Compound; Space group; System; Method; Remark; Result
elementary step CH3OH* → CH3O* + H* on Ru(10-15) precovered with 1.8 cyclopentadienyl groups per nm²; -; 1.69 nm² cell; optB88-vdW//rev-vdW-DF2; "the same calculation in rev-vdW-DF2 missed its lab check on clean surfaces' barriers; any barrier to entering the layer is left out"; TS energy vs. gas-phase reactant -0.27 eV
indium gallium oxide (amorphous, 1 In per 1 Ga); -; "O atom (bonded to 3 In; 3.47 Å from the defect) at an O vacancy with one H 2.4 Å away (charge -1; as H on metal; the missing O was bonded to 1 In and 2 Ga; the metals nearest to the vacant site are Ga at 1.3 Å, In at 1.9 Å, Ga at 2.2 Å, Ga at 3.6 Å and In at 3.6 Å)"; LAK on r²SCAN geometries; "such values missed their lab check; a learned potential made the glass; metals trap two of the electrons, and in HSE06 such forms are almost never as stable as charge +1"; ¹⁷O quadrupole coupling constant (C_Q) 4.61 MHz
RuCl2(CO)3 adsorbed on the CH3-precovered Al-terminated RuAl(100) surface (5.6 CH3/nm²); -; 1.07 nm² cell; RPBE//rev-vdW-DF2; "the same calculation in rev-vdW-DF2 missed its lab check on clean surfaces; the layer rearranges into a higher form than its reference, and a lower one may exist; an adsorbed state may be short-lived; it may split as it lands; it binds differently on the clean surface"; E_ads − E_ads(clean surface), positive if weaker 2.79 eV
trigonal Ta2C; P-3m1; Zn dissolved, rich limits set by the pure elements or spontaneous vacancies, ignoring other compounds; RPBE on r²SCAN geometries; not checked against measurements; "Ta-rich equilibrium activation enthalpy of interstitial diffusion, with its most stable site as the zero of energy 5.28 eV; C-rich equilibrium activation enthalpy of interstitial diffusion, with its most stable site as the zero of energy 6.28 eV"
thermal ALD of Pt on Pt(111) from Pt(CH2CHCH2)2, then HI, then H2; -; doses: 10 Pa for 2 s then 100 Pa for 10 s then 100 Pa for 10 s, with 5 s purges; a mean-field microkinetic model on r²SCAN+rVV10//rev-vdW-DF2 (worse than guessing on published processes); "this model missed its lab check; the precursor already loosens a ligand as it lands; the model has no sink for the precursor's carbon, so any that stays limits growth; self-limited growth; growth that counts as self-limited may still rise with the dose"; "net number of Pt atoms deposited per unit area per cycle at 300 °C 16 atoms/nm²; net number of Pt atoms deposited per unit area per cycle at 400 °C 7.5 atoms/nm²"
bare m-HfO2(001) surface; -; "surface Hf atom (bonded to 5 O and H; 0.9 Å below the adsorbate-free surface's top heavy atom; one of 2 alike) beside reacted GeH4 (split into GeH3 (on O) and H (on Hf)), coverage 0.95 per nm²"; HSE06 ΔSCF on r²SCAN+rVV10 geometries; "its lab check passed, but had no case like this; the surface is metastable, as it has a lower form; other products may be lower; less sure for a transition metal in a compound"; hafnium 4f7/2 core-electron binding energy shift (ΔCEBE) from the same level in the substrate 0.00 eV
gaseous Zn(OSiMe3)2; -; name: bis(trimethylsiloxo)zinc; G0W0@ωB97X-D3(BJ)//ωB97X-D3(BJ); not checked against measurements; "binding energy of occupied level 14, counted from the highest, with levels of like energy grouped 15.8 eV; binding energy of occupied level 15, counted from the highest, with levels of like energy grouped 17.8 eV; binding energy of occupied level 16, counted from the highest, with levels of like energy grouped 18.2 eV; binding energy of occupied level 17, counted from the highest, with levels of like energy grouped 22.0 eV; binding energy of occupied level 18, counted from the highest, with levels of like energy grouped 22.9 eV; binding energy of occupied level 19, counted from the highest, with levels of like energy grouped 29.1 eV"
thermal ALD of NiSi on Ni/Si-terminated NiSi(010) (axes b < a < c) from Ni(Me-amd)2, then SiH4; -; doses: 10 Pa for 2 s then 100 Pa for 10 s, with 5 s purges, Me-amd: N,N'-dimethylacetamidinate; a mean-field microkinetic model on optB88-vdW//rev-vdW-DF2 (worse than guessing on published processes); "this model missed its lab check; growth from the precursor alone may be false; the precursor already loosens a ligand as it lands; the model has no sink for the precursor's carbon, so any that stays limits growth; saturation is unsure, as dense layers rebuild the surface; unlimited, CVD-like growth from an endless supply of gas, off the film's composition, with solid C favoured; the amount may depend on the film's assumed reach"; "net number of Ni atoms deposited per unit area per cycle at 300 °C 62 atoms/nm²; net number of Si atoms deposited per unit area per cycle at 300 °C 120 atoms/nm²; net number of Ni atoms deposited per unit area per cycle at 400 °C 2500 atoms/nm²; net number of Si atoms deposited per unit area per cycle at 400 °C 5000 atoms/nm²"
gas-phase ligand-exchange reaction MoI4 + SiCl4 → MoClI3 + SiCl3I; -; -; r²SCAN-D4//ωB97X-D3(BJ); not checked against measurements; enthalpy of reaction at 298 K 27.4 kJ mol⁻¹
(0001)-oriented α-Al2O3 with its surface hydroxylated to 15.3 bridging OH per nm²; -; "C atom (in a molecule with no bond to the surface; bonded to 3 H and Si; one of 3 alike) of intact adsorbed trimethyl(pyrrolidino)silane, coverage 0.73 per nm²"; PBEsol ΔSCF on r²SCAN+rVV10 geometries; its lab check passed, but had no case like this; C 1s core ionization energy (relative to the vacuum level of the surface with no adsorbate, calibrated using one experimental peak) 288.80 eV
the gas-phase dissociative ionization e⁻ + SiEt(NMe2)3 → SiEt(NMe2)2 + NMe2⁺ (rearranged) + 2 e⁻; -; -; PBE0-D3(BJ)//ωB97X-D3(BJ); not checked against measurements; thermochemical threshold at 0 K 9.82 eV
o-ZrO2 (Pca2_1) anion-doped with S on 1.56% of the anion sublattice; -; stress-free, Zr32O63S cell; r²SCAN+rVV10; -; "density 6.012 g/cm3; effective polar phonon frequency 303 1/cm"
amorphous Nb2O5; -; one Kr atom, at one cell's bottleneck, in a ring of 7 Nb and 7 O atoms, centred 1.97 Å from the nearest atom of the undisturbed glass, closest contact Kr to O 2.72 Å, at the transition state; r²SCAN+rVV10; "a learned potential made the glass; bonds of the glass change"; "highest harmonic vibrational wavenumber of the guest in the rigid glass 170 1/cm; 2nd highest harmonic normal-mode frequency of the gas species with the glass network fixed 120 1/cm"
excess helium atom in a-Ti42Si8N50; -; in one cell, at the most stable site, with nearby atoms N 2.40, N 2.48, N 2.53, N 2.60, N 2.65, Ti 2.66, Ti 2.89, Ti 3.03, Ti 3.18, Ti 3.19, Ti 3.20, Ti 3.26 Å away; r²SCAN; a learned potential made the glass; "AIM charge of He -0.05 e; estimated partial volume per He atom 0.9 Å³; largest shift in a host atom's position (one nitrogen atom) 0.12 angstrom"
Pd(111) bearing 1.0 terrace Cl per nm²; -; etch step *PdCl + *Cl → PdCl2(g) (the Pd is an adatom, and takes Cl from the terrace), 1.05 nm² cell; r²SCAN+rVV10; r2SCAN+rVV10's magnetism here may be an artefact; net Bader charge on the reacting Cl atom at the saddle point -0.44 e
amorphous SiBCN with 8 at.% H (Si28B24N54C8H10 model); -; reaction Si-N + HBr → Si-Br + H-N of one molecule with one Si-N bond, at one 1.69 Å bond picked as typical, with the attacked Si bonded to 3 N and 1 C, and the leaving N to 1 H and 2 Si at angles of 110° and 123° to the bond; r²SCAN+rVV10; "the glass is a bond-switching model; this glass's gap and easiest reactions may be those of defects"; calculated Γ-point band gap of the cell before the molecule is introduced 2.74 eV
monoclinic ZrO2; P21/c; Si at the Zr position paired with an O vacancy, charge -1, spin 1/2, on the O site with 3 Zr at a mean 2.09 Å, about C1 symmetry, nucleus: O with 1 Si at 1.69 Å and 2 Zr at 2.10 to 2.22 Å, 1.69 Å from the atom with the most spin; r²SCAN on HSE06 geometries; -; "CQ(¹⁷O) -2.85 MHz; site spin magnetisation (Voronoi-cell integration) 0.038 electrons"
Si40C44H60 model of a-SiC:H at 42 at% H; -; reaction Si-Si + H2S → Si-SH + H-Si of one molecule with one Si-Si bond, mean over 3 typical bonds; r²SCAN+rVV10; "barely checked against measurements; the glass is a bond-switching model; probably about 0.2 eV too low, to judge by coupled cluster on molecules; many such bonds gave no path"; "transition-state energy relative to the gas-phase molecule and pristine glass 2.69 eV; activation energy relative to the molecule's lowest-energy state next to the bond 1.79 eV"
reaction Al(dmap)(CH3)2* → Al(dmap)(CH3)* + CH3* on Al-terminated Ni2Al3(10-11); -; dmap: 1-dimethylamino-2-propoxide; optB88-vdW//rev-vdW-DF2; this method puts whole depositions too far uphill; reaction energy E_rxn, non-interacting separate adsorbates -0.77 eV
yttrium substituting for gallium at the 180-degree domain wall on (11-20) in wurtzite GaN; -; the armchair inversion boundary, charge 0, one defect per 114 Å² of wall; r²SCAN on r²SCAN+rVV10 geometries; not checked against measurements; "trapping energy of the defect at the domain wall, positive if attractive 0.110 eV; magnitude of the defect energy difference between the two domains 0.000 eV"
hydroxylated (111) surface of bixbyite-type In2O3, bearing 3.4 bridging OH groups per square nanometre; -; "reaction O-GaCl2* + H2O → O-GaCl(OH)* + HCl (co-reactant's ligand exchange; following O-H* + GaCl3 → O-GaCl2* + HCl; the grafted Ga is bonded to one O and one OH of the surface), 1.78 nm² cell"; r²SCAN+rVV10; not checked against measurements; "E_ads before reaction (negative = bound) -1.14 eV; energy of the separated products relative to the separated reactants 0.63 eV; ΔE_rxn from the separated reactants to the adsorbed products, prior to desorption 0.15 eV; desorption energy of the volatile product 0.48 eV"
glassy SiO_x at x = 1.75 (Si40O70 structural model); -; reaction Si-Si + NH3 → Si-NH2 + H-Si of one molecule with one Si-Si bond, at one 2.31 Å bond picked as typical, with the attacked Si bonded to 3 O and 1 Si, and the leaving Si to 3 O and 1 Si at angles of 104°, 112° and 113° to the bond; rev-vdW-DF2 on r²SCAN+rVV10 geometries; "the same calculation in r2SCAN+rVV10 missed its lab check on reaction energies; the glass is a bond-switching model"; net reaction energy E_rxn (reference: molecule in vacuum and empty glass matrix, negative values favorable) 0.59 eV
reaction TaCp2* → Ta(cyclo[CCHCHCHCH])(Cp)* + H* on N-terminated ε-TaN(10-11); -; -; harmonic transition-state theory on optB88-vdW//rev-vdW-DF2; "the same calculation in rev-vdW-DF2 missed its lab check on barriers; an adsorbate's ring lies on the surface, and has nearly left its metal; the barrier may be too low, as DFT didn't follow the whole path; the barrier may be far too high, as the path may not begin at the reactant's lowest pose"; log10 of the site-normalized backward rate constant in s⁻¹ at unit coverages, 300 °C -2.1
Al2O3 film on the Ga-terminated GaAs(001) substrate; -; "Ga atom (bonded to 1 O at 1.82 Å and 2 As at 2.37 to 2.38 Å; 0.0 Å from the defect's centre; 0.9 Å into the GaAs from the interface) at a Ga dangling bond (backed by two As and one O) (charge +1; 0.9 Å into the GaAs from the interface) in a stack"; HSE06; one small model of the interface; ground-state IAO charge of Ga 0.59 e